{"formula": "wurtzite AlN with Mg on 16.7% of the cation sites and Zr on 16.7% of the cation sites", "case": "(0001) film at +1% biaxial strain, one quasi-random Al32Mg8Zr8N48 cell", "xc": "r2SCAN+rVV10", "theoretical density [g cm⁻³]": 3.675, "ω_eff,⊥ of the polar phonons (⊥ c) [cm⁻¹]": 590, "effective polar phonon frequency (∥ c) [cm⁻¹]": 471}
{"formula": "monoclinic P21/c Hf0.5Zr0.5O2 with 3.12% cation-site Ba doping and 1.56% of O sites vacant for charge compensation", "case": "epitaxially strained to the (111) plane of the polar phase at +1% biaxial strain, in its own lowest-energy orientation, single Zr16Hf15BaO63 SQS", "xc": "r2SCAN+rVV10", "theoretical density [g cm⁻³]": 8.201, "ω_eff of the polar phonons [cm⁻¹]": 335}
{"formula": "cubic scandium trialuminide", "sg": "#221", "case": "Sc lattice sites left vacant at random, 2.9 defects per 100 lattice sites, i.e. 12% of the Sc sublattice", "xc": "PBEsol", "calculated density [g cm⁻³]": 3.00, "volume change relative to the perfect crystal with the same number of lattice sites (uncertainty at least 0.5 percentage points) [%]": -1.3}
{"formula": "tetragonal tungsten silicide", "sg": "#139", "case": "randomly distributed C interstitials, c = 3.2/100 per lattice site", "xc": "PBEsol", "remark": "the interstitials may not be on their most stable site", "calculated density [g cm⁻³]": 9.79, "volume change relative to the perfect crystal with the same number of lattice sites (uncertainty at least 0.5 percentage points) [%]": 2.1}
{"formula": "defective monoclinic Hf0.5Zr0.5O2 (P21/c) containing non-charge-compensated O vacancies, 1.56% of O sites", "case": "epitaxially strained to the (111) plane of the polar phase at +2% biaxial strain, in its own lowest-energy orientation, single Hf16Zr16O63 SQS", "xc": "r2SCAN+rVV10", "theoretical density [g cm⁻³]": 8.257, "ω_eff of the polar phonons [cm⁻¹]": 343}
{"formula": "cubic elemental tantalum", "sg": "#229", "case": "randomly distributed O interstitials, c = 6.0/100 per lattice site", "xc": "PBEsol", "calculated density [g cm⁻³]": 16.8, "volume change relative to the perfect crystal with the same number of lattice sites (uncertainty at least 0.5 percentage points) [%]": 2.3}
{"formula": "P42/nmc-phase Hf0.5Zr0.5O2 whose cation sites are 3.12% Sr and whose O sites are 1.56% vacant, the vacancies compensating the dopant", "case": "epitaxially strained to the (001) plane of the polar phase at +1% biaxial strain, in its own lowest-energy orientation, single Zr16Hf15SrO63 SQS", "xc": "r2SCAN+rVV10", "remark": "the tetragonal cell is distorted, and is tetragonal only on average", "theoretical density [g cm⁻³]": 7.893, "ω_eff of the polar phonons [cm⁻¹]": 225}
{"formula": "amorphous Na2Si2O5", "xc": "r2SCAN+rVV10", "remark": "a learned potential made the glass", "mass density, ρ [g cm⁻³]": 2.49}
{"formula": "polar o-ZrO2 with 6.25% of the cations replaced by Ga and 1.56% of the O sites left vacant as compensation", "case": "(111)-oriented film at +2% biaxial strain, single Zr30Ga2O63 special quasirandom structure", "xc": "r2SCAN+rVV10", "theoretical density [g cm⁻³]": 5.863, "ω_eff of the polar phonons [cm⁻¹]": 263}
{"formula": "Mg and Si co-doped wurtzite AlN (4.17% and 4.17% of cation sites, respectively)", "case": "fully relaxed, single Al44Mg2Si2N48 SQS", "xc": "r2SCAN+rVV10", "theoretical density [g cm⁻³]": 3.269, "ω_eff,⊥ of the polar phonons (⊥ c) [cm⁻¹]": 675, "effective polar phonon frequency (∥ c) [cm⁻¹]": 620}
{"formula": "wurtzite Al0.67Sc0.33N doped with 16.7% Y on the cation sites", "case": "fully relaxed, single Al24Sc16Y8N48 SQS", "xc": "r2SCAN+rVV10", "theoretical density [g cm⁻³]": 3.788, "ω_eff,⊥ of the polar phonons (⊥ c) [cm⁻¹]": 555, "effective polar phonon frequency (∥ c) [cm⁻¹]": 417}
{"formula": "gallium-doped wurtzite Zn0.67Mg0.33O (12.5% of the cation sites) with 6.25% compensating cation vacancies", "case": "fully relaxed, single Zn23Mg16Ga6O48 SQS", "xc": "r2SCAN+rVV10", "theoretical density [g cm⁻³]": 4.595, "ω_eff,⊥ of the polar phonons (⊥ c) [cm⁻¹]": 437, "effective polar phonon frequency (∥ c) [cm⁻¹]": 341}